Compound, Space group, System, Theory, Calculated lowest direct band-gap energy E_dir [eV]
B2HfO5, P21/c, +6.75% shear strain between [001] and [010], HSE06@PBE, 6.465